Compound; Symmetry; System; Method; Remark; Result
α-cristobalite SiO2(101) at 4.9 Si-H groups/nm²; -; etch step (*O)3SiH + H2O(g) → (*O)2SiH(OH) + *OH (H2O breaking the Si-O back bond), cell area 1.63 nm²; transition-state theory on RPBE//r2SCAN+rVV10; r2SCAN+rVV10 missed its lab check on barriers; "log10 of the elementary-step rate per free surface site in s⁻¹ from the gas at p = 1 Torr and T = 25 °C -23.7; log10 of the elementary-step rate per free surface site in s⁻¹ from the gas at p = 1 Torr and T = 250 °C -12.6; log10 of the elementary-step rate per free surface site in s⁻¹ from the gas at p = 1 Torr and T = 600 °C -6.5"
gas-phase insertion reaction of SiF2 with InF3 giving In(SiF3)F2; -; -; ωB97X-D3(BJ); -; "d(In–F) of the broken bond in the product 3.39 Å; Mayer bond order of the broken In-F bond in the product 0.00; interatomic distance R(In-Si) of the newly created bond in the product 2.51 Å; Mayer bond order (MBO) of the newly formed In–Si bond in the product 0.91; interatomic distance R(Si-F) of the newly created bond in the product 1.58 Å; Mayer bond order (MBO) of the newly formed Si–F bond in the product 1.18"
cyclo[CCCCHCHCH](ads) → CCHCHCHCC(ads) on Rh(100); -; -; harmonic transition-state theory on optB88-vdW//rev-vdW-DF2; the same calculation in rev-vdW-DF2 missed its lab check on barriers; "log10 k_f(200 °C) in s⁻¹ 5.2; log10 k_f(300 °C) in s⁻¹ 6.6; log10 k_f(400 °C) in s⁻¹ 7.6; 300 °C reverse rate constant, log10(k/s⁻¹) -5.7"
prereaction complex for gas-phase formation of Al(CH3O)3 and HF from Al(CH3O)2F and CH3OH by protonolysis; -; multiplicity = 1; PBE0-D3(BJ)//ωB97X-D3(BJ); not checked against measurements; relative enthalpy ΔH at 298 K (isolated reactants taken as zero) -109.0 kJ/mol
zircon-type hafnium(IV) silicate; -; manganese on the silicon site (Mn_Si); r2SCAN; this charge state isn't settled; "nearest-neighbour Mn–O distance, charge state +3 1.61 Å; displacement of Mn from the lattice site in charge state +3 0.00 Å"
non-polar orthorhombic (Pbcn) HfO2 with N on 1.56% of the anion sites and F on 1.56% of the anion sites; -; variable-cell relaxation to zero stress, Hf32O62NF supercell; r2SCAN+rVV10; not checked against measurements; "shortest cell edge in the pseudocubic setting 4.906 Å; second-longest pseudocubic lattice parameter 5.208 Å; maximum pseudocubic lattice parameter 5.713 Å"
WOF3 on Si-terminated tetragonal WSi2(112) in the presence of preadsorbed oxygen (12.9 × 10¹⁴ atoms/cm²); -; supercell area of 1.24 nm²; rev-vdW-DF2; "the surface itself rearranges; the layer rearranges into a higher form than its reference, and a lower one may exist; may include a further rebuilding of the surface"; "nearest surface Si distance from adsorbate W 2.55 Å; shortest bond from adsorbate W to surface W 2.58 Å; nearest surface Si distance from adsorbate F 1.68 Å; nearest surface Si distance from adsorbate O 1.69 Å; longest W–F bond in the adsorbed species 2.36 Å; W–O bond distance in the adsorbate 2.18 Å"
VC (vanadium(IV) carbide); Fm-3m; fluorine in an interstitial position (F_i), F kicks out one C and occupies its site, HF and H2 partial pressures of 1 bar each, neglecting compound formation; r2SCAN+rVV10 on rescaled r2SCAN geometries; "not checked against measurements; run without spin, though r2SCAN would give the crystal moments"; "log₁₀ solubility of F (F/host atomic ratio) at 100 °C -39.9; log₁₀ solubility of F (F/host atomic ratio) at 400 °C -23.8; log₁₀ solubility of F (F/host atomic ratio) at 800 °C -16.3"
initially clean Ge(100)-p(2×2) with buckled dimers after adsorption of 6.3 S atoms per nm²; -; 1.28 nm² supercell; r2SCAN+rVV10; "a rebuilt layer, which a real surface needn't reach; from a provisional projection"; "ICOHP(S-Ge), mean for added S bonded to 2 Ge -5.80 eV; mean BO(S–Ge) by ICOBI, added S bonded to 2 Ge 0.94"
beta-gallium sesquioxide; -; complex formed by germanium on the gallium site and magnesium on the gallium site (Ge_Ga–Mg_Ga), q = +1, S = 1/2, 4-fold and 6-fold coordinated Ga sites with mean O–Ga distances of 1.84 and 2.00 Å, approximate C1 symmetry; HSE06; -; "total gallium spin population -0.02 electrons; total germanium spin population 0.00 electrons; total magnesium spin population 0.00 electrons; total oxygen spin population 1.03 electrons"
reaction Ru(CH2CHCHCH2)(PhEt)* + O* → Ru(CH2CHCHCH)(PhEt)* + OH* on Ru(0001) precovered with 5.0 O per nm²; -; 1.59 nm² cell, PhEt: ethylbenzene; harmonic transition-state theory on rev-vdW-DF2; "this method missed its lab check on clean surfaces' barriers; a pose with a barely broken bond is lower; an adsorbed state may be short-lived; may be too fast, as any rise to the separated fragments isn't counted"; "log10 of the forward rate constant in site⁻¹ s⁻¹ at 200 °C and unit coverages -1.4; log10 of the forward rate constant in site⁻¹ s⁻¹ at 300 °C and unit coverages 1.2; log10 of the forward rate constant in site⁻¹ s⁻¹ at 400 °C and unit coverages 3.1"
silicon at the Σ11 [1-10](113) symmetrical tilt grain boundary in body-centered cubic tungsten; -; solute in place of W, solute density per area 1.0 nm⁻²; PBEsol with spin–orbit coupling + Landauer transport; "the same calculation in r2SCAN missed its lab check on pure metals' clean boundaries; may not be converged"; "excess specific resistance relative to the clean boundary 0.020 fΩ m²; area-normalized resistance 1.55 fΩ m²; mean electron reflectance 55.3 %; areal Landauer conductance 0.3575 ×10¹⁵ S/m²"
interstitial Mo inside the layer in free-standing monolayer 2H-WS2; -; -; HSE06; "the same atoms are lower as another defect; such sites, shapes and spins missed their lab check"; "M_tot (spin only, q = +1) 1 μB; nearest-neighbour Mo–W distance in charge state +1 2.19 Å; Bader charge of the Mo atom in charge state +1 0.93 e; M_tot (spin only, q = 0) 0.0 μB; nearest-neighbour Mo–W distance in charge state 0 2.20 Å; Bader charge of the Mo atom in charge state 0 0.95 e"
a-In–Ga–Zn–O with cation ratio In:Ga:Zn = 1:3:2; -; "Zn atom (bonded to 4 O; 3.74 Å from the defect) at an O vacancy holding one H (charge -1; as H on metal; the missing O was bonded to 2 Ga and 1 Zn; nearest metals Ga at 1.5 Å, Ga at 1.7 Å, Zn at 2.3 Å, Ga at 3.2 Å and Ga at 3.3 Å)"; r2SCAN; "not checked against measurements; a learned potential made the glass; metals trap two of the electrons, and in HSE06 such forms are almost never as stable as charge +1; without the cell's charged background, about 0.2 eV higher per unit of positive charge; with the core hole its sign may differ"; "Zn 1s binding energy shift in the initial-state approximation, relative to the Zn mean in the pristine film 0.44 eV; Zn 1s BE shift (initial state only, same atom, defective minus pristine) 0.10 eV"
amorphous In-Ga oxide (In:Ga = 1:2); -; "O atom (bonded to 1 In and 2 Ga; 3.96 Å from the defect) at an O vacancy (charge +2; the missing O was bonded to 3 Ga; nearest metals Ga at 2.2 Å, Ga at 2.6 Å, Ga at 2.6 Å, Ga at 3.1 Å and Ga at 3.2 Å)"; r2SCAN; "not checked against measurements; a learned potential made the glass; includes a lasting rearrangement of the glass; without the cell's charged background, about 0.2 eV higher per unit of positive charge; with the core hole its sign may differ"; "O 1s binding energy shift in the initial-state approximation, relative to the O mean in the pristine film -0.68 eV; O 1s BE shift (initial state only, same atom, defective minus pristine) -0.36 eV"
amorphous ZnSnO3; -; reaction Zn-O + HCl → Zn-Cl + H-O of one molecule with one Zn-O bond, at one 2.01 Å bond picked for a low transition state, with the attacked Zn bonded to 4 O, and the leaving O to 2 Sn and 1 Zn at angles of 98° and 132° to the bond, in the product; r2SCAN+rVV10; "a learned potential made the glass; other bonds change too; the molecule falls apart with no barrier"; "d(Zn–O) between the attacked and leaving atoms 3.38 Å; distance from the molecule-derived Cl to the attacked Zn site 2.33 Å; r(Cl_mol···H_transferred) 1.90 Å; distance of the transferred hydrogen atom from the leaving oxygen atom 0.99 Å"
luzonite Ga3AlAs4; P-43m; antimony on the arsenic site (Sb_As), ordered compound, μ_i set to the pure elements; r2SCAN with HSE06 band edges; not checked against measurements; "midgap formation energy 0.75 eV; preferred defect charge q with the electron chemical potential at mid-gap 0.00 e"
bare rutile GeO2(110); -; ordered monolayer of the carboxylic acid C19H38O2 (R-COOH → RCOO* + H*, R = octadecyl, H* on a surface anion), packing density 4.2 molecules/nm², 3 per supercell; r2SCAN+rVV10 on rev-vdW-DF2 geometries; "this kind of calculation missed its lab check; sensitive to the slab's thickness; such changes were mostly too negative"; WF shift vs. uncoated substrate (flat-band vacuum-level step) -1.74 eV
amorphous Ga-Zn oxide (Ga:Zn = 1:5); -; O atom (neighbours Zn at 1.93 Å (which has 4 O), Zn at 1.94 Å (4 O), Zn at 1.95 Å (4 O), Zn at 1.97 Å (4 O)), defect-free, quenched sample 7; HSE06 ΔSCF on r2SCAN geometries; "not checked against measurements; a learned potential made the glass"; O 1s core-level binding energy shift relative to the O average in the defect-free film -0.03 eV
hexagonal La2O3; P-3m1; Co on La's site, charge +3, spin 5/2, about Cs symmetry, nucleus: Co with 4 O at 1.79 to 1.83 Å, part of the defect and with the most spin; r2SCAN on HSE06 geometries; "not checked against measurements; a lower, rearranged state exists"; ⁵⁹Co nuclear quadrupole coupling constant 61.7 MHz
ligand-exchange equilibrium [Zr(OH)2(H2O)6]²⁺ + C2H5NO2 ⇌ [Zr(C2H4NO2)(OH)(H2O)4]²⁺ + 3 H2O in water; -; ligand, in any protonation state: acetohydroxamate; ωB97M-V/SMD//B3LYP-D4 with 12 explicit outer waters plus a DLPNO-CCSD(T) correction found without them; not checked against measurements, and ωB97M-V/SMD's mean absolute error on binding constants is 2.5 log units; log K_eq at 25 °C 8.4
the reaction AlH2* + NiCl2* → AlH2Cl* + NiCl* on Al-terminated Ni2Al3(10-11); -; -; rev-vdW-DF2; this method missed its lab check; E_TS − E_IS, with the reactants adsorbed separately as the initial state 0.73 eV
(Bi, Sc) co-substituted perovskite CaTiO3 (2 Bi on Ca sites and 2 Sc on Ti sites per 8 formula units); -; one special quasirandom structure, stress-free, space group P1, pseudo-cubic axes ordered a ≤ b ≤ c; PBEsol; the same calculation in PBEsol on the r2SCAN+rVV10 structure missed its lab check; "optical relative permittivity parallel to a 5.93; ε^∞_bb 6.05; high-frequency dielectric constant along c 5.96"
amorphous GaZnO_x (Ga/Zn = 2/1); -; 48 Ga atoms, defect-free, melt-quenched sample 6; r2SCAN; "not checked against measurements; a learned potential made the glass"; "rms deviation of per-atom initial-state Ga 1s shifts from their mean 0.19 eV; most negative deviation of the initial-state gallium 1s binding energy from its mean -0.47 eV; initial-state E_B,max − ⟨E_B⟩ for the Ga 1s level of these atoms 0.42 eV"